Relaxed structures from a DFT study of these cases:
- an O vacancy with added H near the interface of Al2O3 on As-terminated In0.5Ga0.5As(001)
- an O vacancy near the interface of Al2O3 on As-terminated In0.5Ga0.5As(001)

They can include metastable forms and reference structures, such as a clean host or a free molecule. Learned potentials proposed many of the starting structures, and made any amorphous part.

A periodic cell (Al58As56Ga24H5In24O80, charge +1), relaxed in HSE06:
247
Lattice="11.849 0 0 0 11.7451 0 -0.5169 -0.4714 31.2563" pbc="T T T"
As 0.912 0.716 0.2
As 7.97 2.086 0.243
As 4.159 4.706 0.2
As 8.119 7.748 0.261
As 10.655 4.815 0.391
H 5.264 5.732 0.401
As 0.664 6.485 0.515
As 3.453 9.32 0.626
As 9.601 9.69 0.648
In 11.806 2.736 1.555
In 5.779 8.723 1.559
Ga 2.642 11.452 1.584
In 5.715 2.92 1.687
Ga 8.528 0 1.751
Ga 9.001 5.919 1.845
Ga 2.631 5.701 1.899
In 11.685 8.597 1.894
As 4.101 1.284 3.001
As 10.093 1.377 3.108
As 7.381 4.399 3.1
As 4.19 7.181 3.175
As 7.25 10.165 3.2
As 1.413 4.1 3.284
As 1.392 10.123 3.294
As 10.131 7.262 3.504
Ga 8.689 2.82 4.573
In 5.651 11.65 4.634
Ga 2.842 2.706 4.67
In 5.715 5.704 4.684
Ga 2.805 8.627 4.669
In 11.588 11.604 4.666
In 11.718 5.627 4.766
Ga 8.647 8.734 4.761
As 1.414 1.28 6.125
As 7.314 1.349 6.07
As 4.127 10.139 6.137
As 4.169 4.19 6.153
As 10.025 4.218 6.153
As 1.445 7.172 6.158
As 7.278 7.213 6.157
As 10.039 10.166 6.195
Ga 8.663 -0.101 7.592
In 5.76 2.758 7.637
In 11.67 2.765 7.591
Ga 2.789 5.688 7.592
Ga 8.671 5.738 7.595
In 11.662 8.643 7.608
In 5.712 8.688 7.638
Ga 2.757 11.572 7.62
As 4.143 1.291 9.094
As 10.057 1.32 9.06
As 1.398 4.256 9.062
As 7.319 4.277 9.089
As 4.126 7.165 9.062
As 10.042 7.191 9.079
As 1.398 10.111 9.095
As 7.322 10.17 9.079
In 11.646 -0.145 10.534
Ga 2.771 2.792 10.519
Ga 8.713 2.805 10.51
In 11.62 5.693 10.536
Ga 2.76 8.605 10.536
Ga 8.684 8.695 10.541
In 5.745 -0.148 10.596
In 5.692 5.72 10.561
As 1.373 1.369 11.98
As 7.352 1.392 12.014
As 4.116 4.232 12.05
As 10.07 4.197 12.04
As 1.355 7.154 12.004
As 7.287 7.214 11.991
As 4.171 10.04 11.99
As 10.073 10.152 12.029
Ga 2.781 -0.162 13.297
Ga 8.644 5.702 13.379
Ga 8.75 -0.04 13.461
In 5.776 2.827 13.537
Ga 2.668 5.659 13.482
In -0.193 8.652 13.488
In -0.169 2.783 13.583
In 5.735 8.619 13.579
As 4.125 1.245 14.793
As 9.956 7.142 14.843
As 1.422 10.236 14.817
As 4 7.108 14.946
As 7.395 10.246 14.873
As 7.291 4.416 15.038
As 10.133 1.319 15.121
As 1.381 4.228 15.142
In 5.605 -0.236 16.332
Ga 8.779 8.772 16.292
Ga 2.84 8.855 16.286
Ga 2.764 2.499 16.429
Ga 8.669 2.893 16.391
In 11.533 5.812 16.427
In -0.084 -0.242 16.6
In 5.501 5.704 16.576
As 0.724 7.987 17.495
As 6.565 7.968 17.507
H 8.424 0.292 17.719
As 7.309 1.327 17.711
As 2.126 0.542 17.801
As 4.541 3.506 17.795
As 10.62 9.467 17.907
As 4.673 9.601 17.878
As 9.974 4.537 18.184
H 1.029 7.661 18.944
Al 2.976 3.998 19.458
O 9.669 -0.242 19.848
O 1.39 4.746 19.774
Al 8.625 5.755 19.819
O 6.881 5.885 19.809
O -0.001 2.114 19.857
Al -0.215 3.886 19.859
Al 6.898 7.874 19.895
Al 1.528 1.14 20.054
Al 7.454 1.756 20.105
O 6.963 9.634 20.209
O 4.522 0.384 20.34
Al 10.438 1.163 20.385
O 9.083 2.413 20.411
O 8.781 7.469 20.373
O 3.81 5.196 20.587
Al 8.351 10.695 20.565
Al 5.635 10.851 20.607
Al 4.493 2.009 20.734
O 2.728 2.54 20.657
O 6.126 2.792 20.712
O 7.14 0.196 20.922
Al 5.481 5.736 20.853
Al 2.122 5.896 21.064
O 5.477 7.502 21.096
O 0.95 -0.013 21.241
O 2.637 7.577 21.42
H 8.695 5.066 21.532
O 11.015 4.032 21.576
O 0.38 6.463 21.613
Al 9.848 8.203 21.62
O -0.351 8.925 21.873
O 9.089 9.804 21.925
Al 4.175 8.333 22.003
O 4.758 10.05 22.014
Al 9.529 2.925 22.101
O 10.497 1.317 22.164
O 6.317 5.095 22.345
Al 0.578 10.467 22.323
Al 1.085 7.924 22.391
O 4.43 2.697 22.481
Al 6.233 3.285 22.455
O 1.952 4.802 22.505
Al 0.15 5.061 22.641
O 7.877 2.528 22.686
Al 2.741 3.26 22.747
Al 7.885 5.903 22.895
O 9.267 7.12 22.963
O 1.865 9.495 23.026
O 1.301 2.463 23.341
Al -0.357 1.936 23.446
Al 9.621 10.509 23.421
Al 4.803 10.995 23.579
O 5.917 0.755 23.729
O 4.097 7.754 23.707
O 11.301 10.905 23.737
O 10.188 3.093 23.813
O 8.468 -0.081 24.036
Al 7.511 1.426 24.03
O 3.566 0.538 24.119
O 1.25 7.368 24.081
O 7.061 7.055 24.208
O 6.146 3.155 24.29
O -0.384 5.263 24.336
Al 4.665 1.96 24.435
O 8.316 4.898 24.357
O 6.11 10.011 24.406
O 3.266 3.326 24.619
Al 8.778 7.586 24.648
Al 2.563 8.629 24.553
O 8.994 9.327 24.634
Al 5.363 7.186 24.784
O 3.755 9.993 24.838
Al 9.975 4.415 24.978
Al 7.66 10.413 25.048
O 0.049 1.435 25.074
Al 6.685 4.625 25.098
Al 1.602 2.426 25.235
O 5.123 5.476 25.245
Al 0.855 6.15 25.316
Al -0.13 -0.242 25.39
Al 3.025 -0.275 25.665
O 7.927 1.655 25.801
Al 3.608 4.632 25.826
O 2.506 5.937 25.932
O 1.345 10.739 25.872
O 9.609 6.858 25.953
Al 5.27 9.833 26.018
O 1.035 3.714 26.248
O 2.498 1.312 26.293
O 4.974 1.982 26.253
O 5.305 8.076 26.313
O 2.245 8.461 26.311
O 10.318 0.062 26.462
O 9.85 3.507 26.495
Al 9.546 1.711 26.62
O 6.843 4.101 26.743
O 7.065 10.211 26.654
Al 6.585 2.335 26.763
O 0.322 6.742 26.896
O 4.401 11.117 26.882
O 11.137 9.249 27.23
Al 10.593 7.534 27.254
Al 1.137 9.559 27.319
O 3.537 3.864 27.457
Al 2.159 7.001 27.483
Al 3.531 2.043 27.552
Al 1.133 3.666 27.987
Al 10.635 10.826 27.969
Al 5.211 7.615 28.056
Al 6.772 4.857 28.345
O 3.842 6.53 28.257
O 8.457 8.444 28.347
Al 7.7 9.991 28.303
O 0.484 11.128 28.327
O 9.407 1.934 28.387
O 6.928 2.009 28.419
Al 9.711 3.716 28.362
O 6.602 6.591 28.415
O 1.88 2.133 28.615
O 1.782 8.464 28.644
O -0.464 4.096 28.696
O 1.699 5.303 28.703
O 9.059 11.107 28.701
Al 4.766 11.221 28.651
O 8.471 4.923 28.777
O 10.37 6.74 28.838
O 4.712 9.163 28.766
O 4.488 1.338 28.899
Al 3.633 4.894 28.988
O 6.56 11.157 29.04
Al 8.464 6.854 29.121
Al 8.018 0.797 29.218
O 5.452 4.095 29.209
O 2.993 11.047 29.191
Al 1.562 0.457 29.341
Al -0.063 5.719 29.377
Al 3.066 9.283 29.581
Al 5.705 2.356 29.702
H 9.517 9.429 30.478

A periodic cell (Al58As56Ga24H5In24O80, net moment 1 μB), relaxed in HSE06:
247
Lattice="11.849 0 0 0 11.7451 0 -0.5169 -0.4714 31.2563" pbc="T T T"
As 0.923 0.714 0.216
As 4.133 4.685 0.196
As 7.953 2.058 0.266
As 8.113 7.73 0.263
As 10.632 4.784 0.382
H 5.235 5.709 0.414
As 0.637 6.458 0.49
As 3.448 9.31 0.634
As 9.591 9.672 0.652
In 11.79 2.72 1.563
In 5.774 8.696 1.556
Ga 2.64 11.436 1.599
In 5.699 2.904 1.686
Ga 8.512 -0.027 1.755
Ga 8.991 5.896 1.841
Ga 2.605 5.68 1.887
In 11.678 8.569 1.882
As 4.096 1.265 3.009
As 10.081 1.347 3.107
As 7.369 4.378 3.099
As 4.176 7.152 3.164
As 7.24 10.136 3.204
As 1.401 4.081 3.285
As 1.38 10.094 3.29
As 10.125 7.238 3.5
Ga 8.678 2.792 4.566
In 5.645 11.625 4.637
Ga 2.832 2.684 4.669
In 5.7 5.68 4.68
Ga 2.796 8.598 4.661
In 11.578 11.575 4.664
In 11.708 5.605 4.768
Ga 8.64 8.704 4.76
As 1.406 1.25 6.118
As 7.311 1.322 6.067
As 10.017 4.183 6.143
As 4.12 10.106 6.127
As 4.162 4.162 6.151
As 1.441 7.144 6.153
As 7.27 7.181 6.151
As 10.033 10.134 6.192
In 5.755 2.727 7.635
In 11.661 2.732 7.588
Ga 2.781 5.657 7.591
Ga 8.664 5.699 7.586
In 11.658 8.611 7.606
In 5.704 8.656 7.633
Ga 2.751 11.539 7.611
Ga 8.658 11.613 7.59
As 4.14 1.251 9.079
As 10.054 1.284 9.056
As 1.39 4.223 9.052
As 7.318 4.243 9.083
As 4.123 7.13 9.056
As 10.04 7.144 9.062
As 1.398 10.077 9.086
As 7.317 10.135 9.067
Ga 2.768 2.752 10.502
Ga 8.709 2.767 10.511
In 11.615 5.656 10.538
Ga 2.759 8.572 10.534
Ga 8.681 8.647 10.52
In 11.645 11.561 10.532
In 5.692 5.686 10.558
In 5.742 11.56 10.59
As 1.38 1.329 11.965
As 7.349 1.347 12.004
As 4.121 4.18 12.022
As 10.065 4.159 12.035
As 1.357 7.118 11.996
As 7.281 7.187 11.981
As 4.174 10.002 11.984
As 10.072 10.088 11.996
Ga 2.789 -0.197 13.296
Ga 8.755 -0.11 13.429
Ga 8.627 5.666 13.374
In 5.773 2.784 13.536
Ga 2.683 5.61 13.456
In -0.196 8.612 13.488
In -0.173 2.728 13.573
In 5.737 8.588 13.591
As 4.132 1.201 14.802
As 9.956 7.097 14.831
As 1.423 10.202 14.802
As 4.007 7.053 14.931
As 7.39 10.22 14.879
As 7.293 4.36 15.015
As 10.123 1.231 15.059
As 1.398 4.187 15.096
Ga 8.775 8.729 16.284
Ga 2.838 8.806 16.256
In 5.627 -0.243 16.38
Ga 2.759 2.475 16.417
Ga 8.766 2.878 16.36
In 11.532 5.725 16.397
In 5.529 5.66 16.567
In -0.097 11.471 16.58
As 0.717 7.927 17.454
As 6.556 7.93 17.522
H 8.422 0.308 17.726
As 7.332 1.363 17.719
As 2.075 0.562 17.815
As 4.529 3.478 17.795
As 10.631 9.431 17.88
As 4.643 9.557 17.851
As 9.969 4.455 18.102
H 1.032 7.613 18.902
Al 2.984 4.015 19.46
O 9.612 -0.138 19.748
Al 8.832 5.973 19.73
O 1.395 4.739 19.792
Al -0.24 3.892 19.884
O 7.048 5.954 19.926
Al 6.932 7.93 19.925
O -0.028 2.094 20.009
Al 1.521 1.142 20.093
Al 7.472 1.802 20.14
O 6.929 9.707 20.165
O 4.535 0.417 20.313
O 8.79 7.703 20.329
Al 10.388 1.16 20.512
Al 8.344 10.741 20.496
O 9.107 2.448 20.55
O 3.86 5.214 20.564
Al 5.646 10.908 20.646
Al 4.507 2.042 20.712
O 2.731 2.555 20.677
O 6.125 2.849 20.712
O 7.147 0.242 20.95
Al 5.55 5.772 20.851
Al 2.158 5.897 21.075
O 5.49 7.54 21.089
O 1.079 -0.034 21.297
O 2.664 7.578 21.424
O 11.067 3.99 21.632
O 0.43 6.448 21.635
Al 9.849 8.322 21.645
H 8.751 4.904 21.88
O -0.301 8.942 21.863
O 9.145 9.956 21.871
Al 4.183 8.355 22.011
O 4.758 10.082 22.02
Al 9.349 3.317 22.112
O 10.456 0.856 22.299
O 6.312 5.138 22.388
Al 1.104 7.916 22.398
Al 0.649 10.459 22.373
O 4.427 2.695 22.483
Al 6.186 3.334 22.475
O 2.004 4.798 22.515
O 7.807 2.587 22.708
Al 2.719 3.22 22.711
Al 0.203 5.049 22.657
O 9.243 7.164 22.926
Al 7.895 5.91 22.99
O 1.932 9.462 23.041
Al 9.734 10.939 23.205
O 1.245 2.472 23.308
Al 11.432 1.881 23.377
Al 4.803 11.011 23.592
O 10.129 3.04 23.75
O 4.126 7.763 23.719
O 5.894 0.779 23.766
O 11.402 10.813 23.81
O 8.472 0.056 24.05
O 3.542 0.543 24.126
Al 7.467 1.509 24.063
O 1.256 7.356 24.097
O 7.095 7.094 24.24
O 6.107 3.18 24.327
O -0.388 5.225 24.347
O 6.141 10.037 24.378
Al 4.637 1.968 24.451
O 8.312 4.894 24.459
O 9.062 9.455 24.494
O 3.237 3.314 24.617
Al 8.827 7.74 24.597
Al 2.595 8.615 24.564
Al 5.398 7.21 24.797
O 3.782 10.001 24.856
O 0.017 1.423 25.031
Al 9.979 4.347 24.959
Al 7.728 10.454 24.958
Al 1.562 2.415 25.214
Al 6.672 4.629 25.153
O 5.12 5.503 25.271
Al 0.834 6.151 25.33
Al -0.116 -0.255 25.412
Al 3.035 -0.273 25.681
O 7.899 1.696 25.845
Al 3.597 4.631 25.813
O 2.486 5.927 25.945
O 9.621 7.003 25.921
O 1.369 10.753 25.929
Al 5.336 9.868 25.998
O 2.479 1.319 26.296
O 4.951 1.985 26.275
O 1.015 3.697 26.25
O 5.337 8.111 26.326
O 2.255 8.46 26.322
O 10.341 0.083 26.498
O 9.867 3.485 26.494
Al 9.528 1.7 26.638
O 7.132 10.257 26.594
Al 6.554 2.339 26.807
O 6.802 4.101 26.793
O 0.315 6.745 26.921
O 4.431 11.124 26.887
Al 10.591 7.579 27.246
O 11.158 9.277 27.266
Al 1.153 9.57 27.341
O 3.53 3.872 27.457
Al 2.167 7.006 27.482
Al 3.514 2.051 27.551
Al 1.128 3.668 27.984
Al 10.65 10.85 27.997
Al 5.217 7.633 28.059
O 3.848 6.541 28.259
Al 7.718 10.022 28.255
O 9.388 1.946 28.406
Al 9.707 3.72 28.362
Al 6.762 4.864 28.381
O 6.599 6.599 28.435
O 8.437 8.466 28.356
O 0.494 11.142 28.368
O 6.911 2.03 28.464
O 1.876 2.144 28.63
O -0.47 4.115 28.689
O 1.702 5.309 28.701
O 1.792 8.465 28.658
O 9.069 11.122 28.723
Al 4.769 11.225 28.651
O 8.47 4.933 28.777
O 10.354 6.764 28.825
O 4.718 9.171 28.792
O 4.472 1.346 28.908
Al 3.626 4.903 28.982
O 6.568 11.17 29.009
Al 8.455 6.872 29.107
Al 8.007 0.803 29.231
O 5.435 4.109 29.243
O 3.001 11.05 29.202
Al -0.063 5.75 29.331
Al 1.575 0.468 29.358
Al 3.074 9.287 29.593
Al 5.673 2.364 29.729
H 9.493 9.418 30.48

A periodic cell (Al58As56Ga24H5In24O80, charge -1), relaxed in HSE06:
247
Lattice="11.849 0 0 0 11.7451 0 -0.5169 -0.4714 31.2563" pbc="T T T"
As 0.938 0.738 0.233
As 7.948 2.104 0.164
As 4.178 4.726 0.191
As 8.123 7.74 0.274
As 10.671 4.849 0.398
H 5.274 5.764 0.373
As 0.683 6.509 0.488
As 3.472 9.35 0.644
As 9.604 9.692 0.64
In 11.821 2.768 1.557
In 5.745 2.95 1.64
In 5.804 8.731 1.555
Ga 2.674 11.483 1.604
Ga 8.532 0.024 1.707
Ga 2.647 5.726 1.881
Ga 9.021 5.938 1.866
In 11.707 8.615 1.876
As 4.141 1.319 3.004
As 10.094 1.395 3.093
As 7.397 4.409 3.105
As 4.206 7.197 3.178
As 7.269 10.19 3.195
As 1.436 4.128 3.287
As 1.407 10.139 3.298
As 10.16 7.291 3.513
Ga 8.703 2.832 4.578
In 5.675 11.67 4.639
Ga 2.866 2.729 4.669
In 5.732 5.719 4.687
Ga 2.821 8.643 4.676
In 11.596 11.625 4.658
In 11.74 5.648 4.776
Ga 8.667 8.759 4.763
As 1.431 1.298 6.122
As 7.335 1.363 6.087
As 4.149 10.155 6.144
As 4.19 4.206 6.164
As 10.046 4.229 6.159
As 1.468 7.187 6.174
As 7.299 7.229 6.161
As 10.059 10.186 6.204
Ga 8.685 -0.088 7.614
In 11.692 2.776 7.608
Ga 2.812 5.7 7.613
Ga 8.692 5.751 7.609
In 11.681 8.659 7.624
Ga 2.774 11.589 7.628
In 5.779 2.773 7.656
In 5.734 8.701 7.654
As 4.161 1.302 9.108
As 10.082 1.329 9.081
As 1.421 4.266 9.081
As 7.34 4.291 9.106
As 4.152 7.174 9.081
As 10.065 7.2 9.094
As 1.42 10.127 9.107
As 7.348 10.178 9.098
Ga 8.733 2.814 10.538
In 5.768 -0.136 10.619
In 11.667 -0.14 10.569
Ga 2.793 2.801 10.551
In 5.718 5.732 10.598
In 11.644 5.704 10.566
Ga 2.782 8.617 10.557
Ga 8.709 8.699 10.576
As 1.396 1.374 12.009
As 7.374 1.397 12.038
As 1.378 7.171 12.027
As 7.316 7.221 12.028
As 4.202 10.043 12.003
As 4.145 4.236 12.077
As 10.09 4.207 12.059
As 10.099 10.15 12.063
Ga 2.813 -0.166 13.324
Ga 8.668 5.701 13.436
Ga 8.766 -0.044 13.505
Ga 2.699 5.678 13.512
In -0.163 2.783 13.616
In 5.805 2.83 13.588
In -0.171 8.648 13.551
In 5.766 8.639 13.624
As 4.152 1.232 14.819
As 1.464 10.235 14.849
As 9.975 7.141 14.901
As 7.415 10.254 14.926
As 4.044 7.117 14.974
As 10.132 1.325 15.144
As 1.385 4.257 15.138
As 7.324 4.404 15.08
Ga 2.885 8.851 16.338
In 5.638 -0.211 16.413
Ga 2.787 2.551 16.412
Ga 8.758 8.748 16.377
Ga 8.716 2.91 16.495
In 11.52 5.772 16.508
In -0.079 -0.237 16.61
In 5.568 5.747 16.631
As 0.752 7.97 17.509
As 6.649 7.935 17.679
H 8.428 0.309 17.76
As 2.107 0.615 17.791
As 7.323 1.35 17.793
As 4.565 3.525 17.757
As 10.663 9.478 17.922
As 4.752 9.572 17.92
As 9.982 4.443 18.211
H 1.066 7.681 18.962
Al 2.979 3.897 19.447
O 1.374 4.614 19.745
O 9.57 -0.274 19.776
Al -0.203 3.711 19.852
O 6.899 5.822 19.893
O -0.039 1.931 20.041
Al 1.537 1.026 20.101
Al 8.662 5.589 20.072
Al 7.439 1.695 20.244
Al 6.987 7.722 20.186
O 4.499 0.282 20.339
O 9.003 7.363 20.312
O 6.957 9.517 20.29
Al 10.352 1.021 20.546
O 9.105 2.315 20.543
O 3.769 5.088 20.577
Al 8.328 10.6 20.562
Al 5.606 10.732 20.609
O 2.726 2.449 20.672
O 6.044 2.724 20.722
Al 4.468 1.884 20.802
O 7.102 0.096 20.947
Al 5.422 5.697 20.867
O 5.237 7.45 20.933
Al 2.089 5.797 21.038
O 1.151 -0.166 21.29
O 2.577 7.474 21.415
O 11.051 3.954 21.536
O 0.355 6.38 21.598
Al 9.897 8.139 21.661
O -0.29 8.87 21.849
H 7.271 7.285 21.938
O 9.154 9.77 21.887
Al 9.237 3.458 21.965
Al 4.085 8.274 21.987
O 4.71 9.98 22.02
O 10.493 0.637 22.299
O 6.172 5.055 22.397
Al 1.068 7.821 22.401
Al 0.642 10.368 22.376
O 4.374 2.596 22.523
Al 6.14 3.281 22.475
O 1.923 4.713 22.488
O 7.757 2.504 22.608
Al 0.135 4.987 22.619
Al 2.666 3.154 22.721
Al 7.878 5.968 22.739
O 9.397 7.068 23.034
O 1.928 9.366 23.04
Al 9.734 10.736 23.238
Al 11.363 1.798 23.319
O 1.198 2.362 23.287
O 10.082 2.981 23.594
Al 4.777 10.939 23.57
O 5.885 0.719 23.748
O 4.082 7.701 23.712
O 11.406 10.662 23.85
O 8.456 -0.079 24.004
Al 7.492 1.407 23.968
O 3.534 0.484 24.111
O 1.215 7.266 24.101
O 8.335 4.825 24.219
O 6.099 3.166 24.325
O 11.439 5.133 24.317
Al 4.623 1.928 24.413
O 7.064 6.876 24.433
O 6.101 9.956 24.369
O 9.013 9.32 24.538
O 3.166 3.27 24.593
Al 8.816 7.578 24.643
Al 2.565 8.539 24.558
Al 9.923 4.27 24.82
Al 5.337 7.159 24.813
O 3.743 9.946 24.857
Al 7.691 10.351 24.95
O -0.085 1.386 25.012
Al 6.68 4.767 24.97
Al 1.495 2.371 25.187
O 5.027 5.456 25.236
Al 0.793 6.048 25.332
Al -0.142 -0.307 25.399
Al 3.007 -0.312 25.659
O 7.918 1.661 25.736
Al 3.558 4.58 25.781
O 2.449 5.878 25.955
O 9.583 6.892 26.006
Al 5.288 9.827 25.99
O 1.343 10.734 25.953
O 4.921 1.984 26.235
O 0.969 3.662 26.229
O 2.437 1.286 26.26
O 5.266 8.077 26.332
O 2.204 8.42 26.314
O 9.85 3.446 26.383
O 10.308 0.007 26.474
Al 9.537 1.653 26.539
Al 6.561 2.418 26.61
O 6.845 4.179 26.641
O 7.081 10.207 26.59
O 0.299 6.677 26.935
O 4.397 11.103 26.869
Al 10.593 7.517 27.261
O 11.138 9.22 27.275
Al 1.126 9.537 27.342
O 3.474 3.834 27.436
Al 3.494 2.018 27.5
Al 2.141 6.973 27.466
Al 1.105 3.633 27.963
Al 10.611 10.8 27.981
Al 5.188 7.609 28.06
Al 9.68 3.709 28.219
O 9.374 1.931 28.308
O 6.894 2.047 28.292
Al 6.757 4.858 28.263
O 3.816 6.517 28.258
Al 7.674 10.01 28.251
O 6.582 6.587 28.429
O 8.397 8.465 28.405
O 0.446 11.102 28.388
O 1.839 2.102 28.602
O 11.336 4.085 28.647
Al 4.743 11.225 28.625
O 8.457 4.904 28.719
O 1.678 5.247 28.721
O 1.783 8.441 28.658
O 9.031 11.114 28.694
O 4.705 9.154 28.794
O 4.449 1.336 28.873
Al 3.608 4.87 28.949
O 10.335 6.743 28.856
O 6.537 11.19 28.979
Al 7.983 0.83 29.105
O 5.428 4.1 29.143
Al 8.431 6.847 29.091
O 2.975 11.035 29.185
Al 1.542 0.443 29.338
Al -0.095 5.699 29.334
Al 5.697 2.36 29.591
Al 3.061 9.275 29.584
H 9.5 9.418 30.464
